Calculated properties

crystal, symmetry, case, method, remark, result
GaAlGe, F-43m, "(110) surface, 11.0 Å film", r²SCAN, -, γ_surf 0.66 J m⁻²
ZrSSe, No. 10, "2D slab, 1 monolayer", r2SCAN+rVV10, -, IP 6.22 eV
AgSn5Sb4, I4/mmm, "(100) surface, 6.0 Å film", PET-MAD-S 1.6 (machine-learned potential), -, γ_surf 0.22 J m⁻²
V3Pt5, Amm2, -, BEEF-vdW, doubtful: it includes the strain energy of another functional's geometry, E_form -0.43 eV atom⁻¹
Ba4Sc3O10, No. 139, "neutral Ba vacancy (9-fold site), 34-atom supercell, referenced to the pure elements", HSE06, doubtful: it includes the strain energy of another functional's geometry, E_form 10.55 eV
ZrFeP, Pnma, -, LDA, -, average volume per atom 13.4 Å3/atom
VMn5Ga4, No. 123, "(101) slab, 11.1 Å slab", PBEsol, doubtful, γ_surf 2.21 J m⁻²
SiC, -, 2D slab, LDA, -, electron affinity (EA) 2.76 eV
AuNi3Sn3, No. 8, "(010) slab, 6.0 Å slab", PBEsol, -, γ_surf 1.30 J m⁻²
Pd2Au8Ag, No. 12, "(001) slab, 12.3 Å slab", HSE06, -, calculated energy gap 0.00 eV
Cu3AgIn4Te8, R3m, -, HSE06, doubtful: it includes the strain energy of another functional's geometry, E_form -0.37 eV atom⁻¹
Sb6S2Te7, No. 2, "neutral interstitial S, 30-atom supercell, referenced to the pure elements", rVV10, -, E_form 0.67 eV